With HSE06 hybrid DFT, we obtain for oxygen incorporated on the fluorine sublattice (O(F)) in AgCrTeF2 in P2/m (1-in-12 replacement) (remark: doubtful: it includes the strain energy of another functional's geometry) a substitutional energy of 2.3 eV. With OFR2, we obtain for oxygen incorporated on the carbon sublattice (O(C)) (next to 1 Al) in Y3AlC3 in Pmma (1-in-12 replacement) (remark: doubtful: it includes the strain energy of another functional's geometry) a substitutional energy of -4.3 eV. With r²SCAN+rVV10, we obtain for rhenium incorporated on the copper sublattice (Re(Cu)) in stannite Cu2ZnSiTe4 in I-42m (1-in-10 replacement) (remark: doubtful) a substitutional energy of 4.0 eV. Calculations on Rh substituting for Ta (site 1 of 2) in 4Hb-TaS2 in P63/mmc (1 in 12) with rMS-RPBEl (remark: doubtful: it includes the strain energy of another functional's geometry) yield a substitutional energy of 1.6 eV. With MS-B86bl, we obtain for bismuth incorporated on the phosphorus sublattice (Bi(P)) in gallium monophosphide (GaP) (1-in-16 replacement) (remark: doubtful: it includes the strain energy of another functional's geometry) a substitutional energy of 1.7 eV. Calculations on zirconium incorporated on the calcium sublattice (Zr(Ca)) in CaYSe2 in P4/mmm (1-in-8 replacement) with DFT (PBEsol) yield a substitutional energy of 1.9 eV. With r2SCAN meta-GGA, we obtain for cadmium incorporated on the manganese sublattice (Cd(Mn)) in L12 Mn3Ge in Pm-3m (1-in-24 replacement) a substitutional energy of 0.9 eV. With HSE06 hybrid DFT, we obtain for P substituting for N (next to 3 W and 3 Y) in YWN2 in Pnma (1 in 16) a substitutional energy of 2.6 eV.